## K3NaIrO6 (potassium sodium iridium oxide) in R-3c, no. 167
HSE06 results
theoretical least direct gap: 1.34 eV

## V3Mn3Si2 (vanadium manganese silicide) in R32, no. 155
r2SCAN results
resistivity times mean free path along worst axis: 14.7 ×10⁻¹⁶ Ω m²
spin polarisation of current: -11 %

## Ca2Pd6BSb in R-3m, no. 166
r2SCAN results
bulk modulus: 101 GPa

## C4H6O7Sr in P21, no. 4
r2SCAN+rVV10 shifted to the HSE06 gap results
onset of direct absorption at 1 per μm: 6.71 eV
theoretical onset above band gap: 0.19 eV
onset of direct absorption at 10 per μm: 6.95 eV
direct absorption at 589 nm: 0.00 per μm
efficiency of an ideal solar cell 0.5 μm thick by direct absorption: 0.0 %